DFT results

formula, symmetry, functional, G_VRH [GPa], modulus of elasticity (Hill average) [GPa], isotropic Poisson ratio (VRH), longitudinal acoustic velocity (polycrystalline average) [km s⁻¹], "speed of sound (shear waves, polycrystal) [km s⁻¹]", Debye temperature Θ_D from the average sound velocity [K]
Au₂LaPt₃, "Cmmm, #65", MACE-MPA-0 (machine-learned potential), 44.62, 120.7, 0.352, 3.556, 1.700, 209.5